compound	case	method	Ta IAO atomic charge [e]	intrinsic atomic orbital charge on the L-malate ligand [e]	⟨q<sub>IAO</sub>⟩ of the OH ligands [e]	charge of the most positive hydrogen atom in the intrinsic atomic orbital basis [e]
[Ta(C<sub>4</sub>H<sub>3</sub>O<sub>5</sub>)(OH)<sub>3</sub>]⁻(aq)	distorted octahedral, singlet, ligand bound by 1 alcohol O and 2 carboxyl O; ligand, in any protonation state: L-malate	ωB97M-V/SMD//B3LYP-D4 with no outer waters	1.98	-1.82	-0.39	0.419